Computed values

Within HISS, Zn3AuPd2 (P4/mmm) (at 5 GPa) is found to have a min. optical phonon freq. at Γ (imag. as negative) of 68.56 cm⁻¹.
Within RPA@r2SCAN, AuRuHf2 (Fm-3m) is found to have a formation energy from the elements of -0.44 eV/atom.
Within vdW-DF-cx+SOC, Nb2Os (P-3m1) is found to have a computed electronic band gap of 0.00 eV.
Within HISS, Zn2Ge (Fm-3m) is found to have a min. optical phonon freq. at Γ (imag. as negative) of 135.8 cm⁻¹.
Within r²SCAN, CuCa4 (Pm-3m) is found to have a mass density of 2.004 g/cm^3, a mean nearest-neighbour distance of 3.088 Å, an a of 5.703 Å and an average distance from the Cu site to its 6 nearest neighbors of 2.851 Å.
Within r²SCAN, ZrRu2Si2 (I4/mmm) is found to have a formation energy from the elements of -0.84 eV/atom.
chalcopyrite GaCuSe2 was studied in HSE06, where its formation energy from the elements equals -0.64 eV/atom. Experiment gives it a formation enthalpy of -316.6 kJ/mol.
Cu3Ir (P-6m2) was studied in MACE-MPA-0 (machine-learned potential), where its formation energy from the elements equals 0.07 eV/atom.